Simulation summary

Task: estimate the r2SCAN+rVV10 result for BaGd2ZnO5 (space group Pnma) (remark: in its own antiferromagnetic order).
Answer: net magnetic moment 0.0 μB per atom

Task: estimate the r2SCANh result for Ni2NbAl (space group Fm-3m).
Answer: net magnetic moment 0.0 μB per atom

Q: What does SCAN give for MgCr2O4 (space group Cmcm) (remark: in its own antiferromagnetic order)?
A: The net magnetic moment is 0.0 μB per atom.

Task: estimate the BLYP result for EuCdGeS4 (space group Ama2) (remark: in its own antiferromagnetic order).
Answer: net magnetic moment 0.0 μB per atom